ordered Ba₀.₅Sr₀.₅O (space group P4/mmm, no. 123) was studied in r²SCAN, where its ∂Eg/∂p equals -39.2 meV/GPa, its computed slope of Eg versus the natural logarithm of volume equals 3.25 eV, its computed aV (lowest direct gap) equals 3.27 eV and its bulk modulus B equals 82.9 GPa.

RuPd₂F₈ (space group C2/m, no. 12) was studied in r²SCAN, where its ∂Eg/∂p equals 14.1 meV/GPa, its computed slope of Eg versus the natural logarithm of volume equals -0.54 eV, its computed aV (lowest direct gap) equals -0.62 eV, its slope of ln(magnetic moment) vs. ln(volume) equals 0.09 and its bulk modulus B equals 38.4 GPa.

BeZn₃O₄ (space group Pmn2₁, no. 31) was studied in r²SCAN, where its ∂Eg/∂p equals 15.5 meV/GPa, its computed slope of Eg versus the natural logarithm of volume equals -2.56 eV, its computed aV (lowest direct gap) equals -2.56 eV and its bulk modulus B equals 166 GPa.

Within r²SCAN, RhSbS (space group Pca21) is found to have a ∂Eg/∂p of -0.7 meV/GPa, a computed slope of Eg versus the natural logarithm of volume of 0.09 eV, a computed aV (lowest direct gap) of -0.19 eV and a bulk modulus B of 132 GPa.